Simulation summary

Crystal & Symmetry & Theory & net magnetization [Bohr magnetons per atom] \\
\hline
Rb2LiSbCl6 & Fm-3m & r²SCAN+rVV10 & 0.00 \\
monoclinic Cs₃BN₂ & C2/c, #15 & r²SCAN+rVV10 & 0.00 \\
tetragonal TiGaAl & I4₁/amd, #141 & r2SCAN & 0.00 \\
tetragonal KAuSe₂ & P4/mbm, #127 & r²SCAN+rVV10 & 0.00 \\
hexagonal CaPb₄(PO₄)₃(OH) & P6₃, #173 & r2SCAN & 0.00 \\
orthorhombic Ba₃SbF₄ & Pbam, #55 & r²SCAN+rVV10 & 0.00 \\
Tl4(BO3)Cl & Amm2 & r2SCAN & 0.00 \\
trigonal AlSn₂TaO₆ & P-31c, #163 & HSE06 & 0.00 \\
orthorhombic Li₂PdH₃ & Immm, #71 & r2SCAN & 0.00 \\
rhombohedral Ta₂Cd₆SnC & R-3m, #166 & PBEsol & 0.00 \\
α-NbPd₃ & - & r²SCAN+rVV10 & 0.00 \\
rhombohedral Cs₃Sc₂Cl₉ & R-3c, #167 & r²SCAN+rVV10 & 0.00 \\
monoclinic LiAlWO₅ & Cc, #9 & r2SCAN & 0.00 \\
RbHS & P4/nmm & r²SCAN+rVV10 & 0.00 \\
rhombohedral Na₂Mg(CO₃)₂ & R-3, #148 & r2SCAN & 0.00 \\
monoclinic KGaSn₂O₆ & C2/m, #12 & r2SCAN & 0.00 \\